KAs2F7 (space group P21/c)
functional: r2SCAN+rVV10
total magnetic moment per atom: 0.00 μ_B/atom

Si: silicon with 1 C and 3 O added, and 1 Si removed, structure ee8270
functional: our DFT code (PBEsol)
E − E_initial: -1.04 eV

8 µm thick 2H-Ga₃InN₄ layer with a doping concentration of 2 × 10¹⁵ cm⁻³
functional: Quantum ESPRESSO (PBE)
electrical breakdown voltage: 347 V
log₁₀ tunnelling current density at breakdown: -1.86 A/cm²
electron drift velocity vd at breakdown: 1.79 10⁷ cm/s
Eth,h: 2.01 eV

yttrium copper carbide YCuC (space group P4₂/mmc, #131)
functional: r2SCAN
mean atomic volume: 15.8 A^3/atom

potassium beryllium sulfide K₂Be₃S₄ (space group Ibam, #72)
functional: r2SCAN
formation enthalpy: -1.31 eV per atom

GdBrCl₂ (space group Cm, #8)
functional: r2SCAN+rVV10
maximum local magnetic moment: 6.95 μ_B
magnetisation μ0M: 0.00 T
energy gain of the FM state over the most stable alternative spin configuration: -2 meV per magnetic atom

Ag(100)|NiO|NiO|NiO at +1% strain
functional: PBE+U
work function (WF): 3.64 eV
ordering energy: 69.6 meV
thin-film stress: 0.577 N/m
work of separation: 0.492 J/m2

intermetallic La₅Tl₃ (space group P6₃/mcm, #193)
functional: PBE
total magnetic moment per atom: 0.00 μ_B/atom

barium silver arsenide BaAgAs (space group P4/nmm, #129)
functional: r2SCAN
formation enthalpy: -0.82 eV per atom

M'-yttrium orthotantalate
functional: r2SCAN
self-trapping energy EST for electrons: 0.50 eV
self-trapped electron level depth: 1.39 eV
energy level below the CBM of an electron self-trapped on Ta: 1.39 eV

CsRh2SbAs (space group I4mm)
functional: PBE
mean atomic volume: 26.6 A^3/atom

CdSnO3 (space group Pnma), (001) surface
functional: band alignment in G0W0 (on r2SCAN's bands)
G₀W₀ ionisation potential (IP): 7.56 eV
one-shot GW electron affinity at the most stable facet: 4.66 eV